First-principles data

Within r²SCAN, CsCr3H10 in C2/m is found to have a net magnetic moment of 0.00 μB/atom.